Crystal, Symmetry, Method, Result
Ba3Pa2PuAs6, "C2/m, #12", r2SCAN+rVV10, mean Bader atomic volume of barium 28.3 Å^3; mean Bader atomic volume of protactinium 22.2 Å^3; mean Bader atomic volume of plutonium 23.1 Å^3; mean Bader atomic volume of arsenic 34.4 Å^3
TiGeSe4, "Cmc21, #36", r2SCAN+rVV10, mean Bader atomic volume of titanium 9.8 Å^3; mean Bader atomic volume of germanium 16.4 Å^3; mean Bader atomic volume of selenium 27.8 Å^3
dicesium disulfide, "P41212, #92", r2SCAN+rVV10, mean Bader atomic volume of cesium 39.7 Å^3; mean Bader atomic volume of sulfur 35.4 Å^3
MgCd2ZnTe4, "I-4, #82", r2SCAN+rVV10, mean Bader atomic volume of magnesium 7.6 Å^3; mean Bader atomic volume of cadmium 24.4 Å^3; mean Bader atomic volume of zinc 17.1 Å^3; mean Bader atomic volume of tellurium 46.7 Å^3